Calculated properties

Al(C2H5)I2 adsorbed on the Al-terminated (110) surface of γ-TiAl by rev-vdW-DF2 (remark: this method missed its lab check on binding energies; some starts fell apart, so it may be short-lived) => harmonic ΔG_ads at 200 °C, 10 Pa -0.57 eV, harmonic ΔG_ads at 300 °C, 10 Pa -0.29 eV, harmonic ΔG_ads at 400 °C, 10 Pa -0.01 eV
rearranged form of bare C54-TiSi2(001), after adsorbing 3.8 Cl per nm², reaction Cl(g) → Cl(surface), 1.57 nm² cell by r2SCAN+rVV10 (remark: not checked against measurements; a rebuilt layer, which a real surface needn't reach) => mean reaction energy between zero coverage and this coverage -4.10 eV
diamond cubic Si [Fd-3m], vacancy–H complex (V_Si–H_i), charge 0, spin 1/2, about Cs symmetry by PBEsol on HSE06 geometries => total spin population on the H atoms 0.04 electrons, total spin population on the Si atoms 0.96 electrons
gaseous Co(dmap)3, dmap: 1-dimethylamino-2-propoxo by PBE0-D3(BJ) (remark: a ground state's spin is unsure) => electric dipole moment 2.60 D, ε_HOMO -5.52 eV, calculated E_gap (HOMO-LUMO) 3.80 eV, zero point energy 1365.9 kJ mol⁻¹, absolute entropy at 298 K (standard state) 720 J/(mol K), harmonic frequency of the strongest IR band 2933 cm^-1
Si DB with Si_2O backbonding near the interface of HfO2/SiO2/Si(001), 0.6 Å into the Si from interface 1, the upper (001) face of Si against SiO2 by HSE06 (remark: one site in one model) => net spin magnetic moment in charge state +1 0.00 Bohr magnetons, shortest interatomic distance from the Si atom to a bonded neighbour, O, charge state +1 1.606 angstrom, intrinsic atomic orbital charge, Si atom, q = +1 0.85 e
methylated a-SiO2 slab modeling SiOCH, bearing 2.8 Si-CH3 groups and 1.4 OH groups per nm², reaction [C4H11O3Si]* + Ru(tmm)(CO)3 → [C4H11O3Si]Ru(tmm)(CO)2* + CO (Ru(tmm)(CO)3 = tricarbonyl(trimethylenemethane)ruthenium) at a full inhibitor layer of butyltrihydroxysilane (bound by Si(nBu)(OH)3 → SiC4H11O3* + H*; 2.8 per nm²), 1.45 nm² cell by optB88-vdW//r2SCAN+rVV10 (remark: not checked against measurements; an unconfirmed saddle; one patch of a glass that a learned potential made; the slab may have a lower form) => transition-state level, with the zero of energy at the separated reactants 1.02 eV, energy barrier with respect to the adsorbed state 1.84 eV
AlH2(acac)/Ir(111), acac: acetylacetonate by rev-vdW-DF2 (remark: a bond is so stretched that an adsorbate may be little more than its pieces) => d_min(Al–Ir), adsorbate Al to surface Ir 2.43 angstrom, d_min(H–Ir), adsorbate H to surface Ir 1.62 angstrom, longest C-C bond length in the adsorbate 1.49 angstrom, maximum Al-O bond length within the adsorbate 1.83 angstrom, C–O bond length in the adsorbate 1.30 angstrom, Al–H bond length in the adsorbate 2.01 angstrom
pyrite-type PtSb2 [Pa-3], r2SCAN structure by PBEsol (remark: it has a gap, or nearly one, in some functional, so may be no metal) => G/A (ballistic) across (001) 0.0540 ×10¹⁵ S/m², G/A (ballistic) across (110) 0.0529 ×10¹⁵ S/m², G/A (ballistic) across (111) 0.0529 ×10¹⁵ S/m²
the gas-phase dissociative ionization e⁻ + GeHMe2 → GeMe2⁺ + H + 2 e⁻ by r2SCAN-D4//ωB97X-D3(BJ) (remark: not checked against measurements) => Eth (thermochemical, 0 K) 10.15 eV
aqueous conversion of [Sc(OH)(H2O)5]²⁺ (octahedral, singlet) to [Sc(OH)(H2O)7]²⁺ (dodecahedral, singlet), balanced by liquid water by r2SCAN-D4/SMD//B3LYP-D4 with no outer waters (remark: not checked against measurements) => change in standard Gibbs free energy at 25 °C 21.8 kJ mol⁻¹
the reaction AlH3I* + Cu* → AlH2I* + CuH* on Al-terminated θ-CuAl2(001) by r2SCAN+rVV10//rev-vdW-DF2 (remark: this method puts whole depositions too far uphill; the surface itself rearranges) => reaction energy with each species adsorbed separately 0.32 eV
cubic RuSi [Pm-3m], Si antisite on the Ru site (Si_Ru) by r2SCAN => relaxation volume V_rel calculated with a supercell of 108 lattice sites 3.3 Å³, Bader charge of the Si antisite atom -0.11 e
OH-terminated m-HfO2(-111) (terminal OH: 2.3 nm⁻², bridging OH: 2.3 nm⁻²), surface Hf atom (bonded to 6 O, and to N of the adsorbate; 1.8 Å below the adsorbate-free surface's top heavy atom; one of 2 alike) beside the adsorbed product of the step O-H* + Hf(NEtMe)4 → O-Hf(NEtMe)3* + HNEtMe, coverage 0.76 per nm² by PBEsol ΔSCF on r2SCAN+rVV10 geometries (remark: its lab check passed, but had no case like this; its calibration, in a metal, may not carry over; the product may have lower forms; less sure for a transition metal in a compound) => Hf 4f7/2 core-level binding energy (CLBE, from the surface's pre-adsorption vacuum level, aligned to one measured peak) 20.91 eV
amorphous Al2O3 with 7.2 OH per nm², reaction O-[C4H12NSi]* + MoCp2H2 → O-MoH(C5H5)2* + [C4H12NSi]H (MoCp2H2 = bis(cyclopentadienyl)dihydridomolybdenum) at a full inhibitor layer of bis(dimethylamino)dimethylsilane (bound by SiMe2(NMe2)2 + H* → SiC4H12N* + C2H7N; 1.8 per nm²), less one molecule per cell,, 1.11 nm² cell, gas at 10 Pa by transition-state theory on r2SCAN+rVV10 (remark: not checked against measurements; from a constrained structure, not a true saddle; one patch of a glass that a learned potential made; the slab has a lower form; with estimated vibrations) => lg(A/s⁻¹) for the forward reaction of the adsorbed reactant, T = 250 °C 11.5, log k (base 10, k in s⁻¹) for the surface reaction from the adsorbed state at 250 °C -18.6
3-atom Ag cluster on bare β-Mo2N(001), lowest form found, unreacted with the surface by RPBE (remark: the same calculation in r2SCAN+rVV10 missed its lab check) => Eb/n relative to isolated adatoms (positive = attractive) -0.10 eV, formation energy per atom with respect to bulk metal 0.16 eV, Eb/n relative to isolated gas-phase atoms (positive = bound) 1.86 eV
amorphous Si3N4 functionalized with NH2 (4.3/nm²) and NH (4.3/nm²), etch step (*N)SiF3 + HCl(g) → *NH + SiClF3(g) (HCl breaking the last Si-N back bond; once the site has reacted with 2 HF), at the Si that starts bonded to F at 1.58, F at 1.58, F at 1.58 and N at 1.67 Å, whose 1.67 Å bond breaks, 1.16 nm² cell by HSE06-D3(BJ)//r2SCAN+rVV10 (remark: r2SCAN+rVV10 missed its lab check on barriers; its edge-sharing tetrahedra may be unusually reactive; one patch of a glass that a learned potential made; one site of one small amorphous model; the surface is metastable, as it has a lower form) => reaction barrier measured from the adsorbed initial state 0.66 eV, transition-state energy minus the sum of the isolated reactant energies 0.38 eV, reverse barrier from the adsorbed products 0.26 eV, maximum energy increase from any state to any later state along the reaction path, counting desorption 0.80 eV
amorphous TiO2 with 4.1 OH per nm², H2 adsorbed on a full inhibitor layer of aniline (bound by aniline + OH* → C6H6N* + H2O; 2.7 per nm²), 1.46 nm² cell, gas at 10 Pa by transition-state theory on r2SCAN+rVV10 (remark: this method missed its lab check on layers' densities and losses; one patch of a glass that a learned potential made) => log10 θ_mol,eq (fractional, non-reactive) at 250 °C -7.4
orthorhombic YAuAl [Pnma], r2SCAN structure, axes b < a < c by LAK + Boltzmann transport with a constant mean free path (remark: not checked against measurements) => orbital contribution to the transverse MR ratio (3-axis avg., B·λ = 100 T·nm) 2.3 %, orbital contribution to the transverse MR ratio (3-axis avg., B·λ = 1000 T·nm) 51 %, longitudinal Lorentz-force magnetoresistance Δρ/ρ0 (three-axis mean, B × mean free path = 100 T nm) 1.3 %, longitudinal Lorentz-force magnetoresistance Δρ/ρ0 (three-axis mean, B × mean free path = 1000 T nm) 24 %
amorphous In-Ga-Zn oxide (In:Ga:Zn = 2:1:2), Zn atom (bonded to 4 O at 1.94 to 2.08 Å) (the lower in coupling of 2 such), defect-free, quenched sample 1 by LAK on r2SCAN geometries (remark: such values missed their lab check; a learned potential made the glass) => C_Q(⁶⁷Zn) 17.5 MHz
anatase TiO2:La,P (1 La and 1 P at Ti sites, 8-formula-unit cell), lowest arrangement found, stress-free, space group P1, the ideal anatase cell's axes a ≤ b, single domain at 0 K and fixed strain by LDA (remark: the same calculation in r2SCAN+rVV10 missed its lab check; the anatase cell is probably only metastable; the anatase cell is partly reconstructed) => isotropic average of the static dielectric tensor 25.6, zero-frequency relative permittivity along a 31.2, total (electronic + ionic) dielectric constant along b 26.0, static permittivity εc 19.7
bare Mo(110), ordered monolayer of the carboxylic acid C13H10O2 (R-COOH → RCOO* + ½ H2, R = biphenyl-4-yl) by optB88-vdW on rev-vdW-DF2 geometries (remark: this kind of calculation missed its lab check; at one density or more, a carboxylate has bent over, and binds through its carbon too) => packing density with the lowest energy per molecule among 3.58, 4.09 and 4.77 4.09 molecules/nm²
gas-phase ion-pair formation e⁻ + SeCl(NEtMe) → Se(NEtMe)⁺ + Cl⁻ + e⁻ by B2GP-PLYP-D3(BJ)//ωB97X-D3(BJ) (remark: not checked against measurements) => Eth (thermochemical, 0 K) 6.49 eV
bare Pt(111), one impact of a neutral 6.8 eV Xe atom, incident at 45° from the normal, on a line that passes 0.70 Å from Pt at the top and 1.57 Å from Pt at the top, slab at 0 K by r2SCAN molecular dynamics (remark: not checked against measurements; one trajectory, not a mean) => number of target bonds broken and not re-formed 0.00
SiO2/Si(110) interface, Si atom (bonded to 1 H at 1.59 Å and 3 Si at 2.34 to 2.35 Å; bonded to the added H; 6.2 Å into the Si from the interface) at interstitial H (charge +1; 7.6 Å into the Si from the interface) in a stack by HSE06 ΔSCF (remark: atoms' shifts narrowly missed their lab check; one small model of the interface; the frozen core made Si's shifts 12% too large in test molecules) => Si 2p core-level shift relative to the mean binding energy inside defect-free Si 1.16 eV